compound & symmetry & case & method & remark & result \\
\hline
rhombohedral MnCa$_4$F$_{10}$ & No. 166 & (10$\bar{1}$1) surface plane, terminated by F over F, Ca, F, Ca, F, F and Mn & r²SCAN+U & - & site-projected magnetic moment of the outermost Mn atoms 4.25 μ_B \\
tetragonal trirutile Ta$_2$CrO$_6$ & - & (100) surface plane, terminated by 3 O over CrTa$_2$ & r²SCAN & - & site-projected magnetic moment of the outermost Cr atoms 2.83 μ_B \\
orthorhombic Co$_3$Mn$_5$ & No. 65 & (110) surface plane, terminated by half a layer of Mn over Co & r²SCAN & - & site-projected magnetic moment of the outermost Mn atoms 4.07 μ_B; site-projected magnetic moment of the outermost Co atoms 1.56 μ_B \\
rhombohedral Fe$_5$NiO$_8$ & No. 166 & (0001) surface plane, terminated by half a layer of Ni over Fe & r²SCAN & - & site-projected magnetic moment of the outermost Ni atoms 1.39 μ_B; site-projected magnetic moment of the outermost Fe atoms 2.97 μ_B \\
La2Mn2O3Se2 & I4/mmm & (103) surface, ending in half a plane of MnO over Se & r²SCAN & - & site-projected magnetic moment of the outermost Mn atoms 3.92 μ_B \\
orthorhombic Ti$_5$Ge & No. 65 & (110) surface plane, terminated by half a layer of Ge over Ti & r²SCAN & - & site-projected magnetic moment of the outermost Ti atoms 0.88 μ_B \\
TbFe₂Si₂ & I4/mmm & (101) surface, terminated by a half layer of Tb over Fe & r²SCAN & 4f moments left out & site-projected magnetic moment of the outermost Fe atoms 2.50 μ_B \\
Mn3B4 & Immm & (011) surface, ending in half a plane of Mn over Mn and B & r²SCAN & - & site-projected magnetic moment of the outermost Mn atoms 3.10 μ_B \\